According to PBEsol, orthorhombic platinum monosilicide (space group Pnma, No. 62) has a bulk modulus of 197 GPa. At the PBEsol level, TiSiC2 (space group P-4m2) (+2% biaxial strain in the (110) plane) shows a bulk modulus of 180 GPa. According to r2SCAN, HfWSi (space group P3m1, No. 156) has a bulk modulus of 161 GPa. At the LDA level, CuAgAl$_2$S$_4$ (space group I$\bar{4}$, No. 82) shows a bulk modulus of 90 GPa.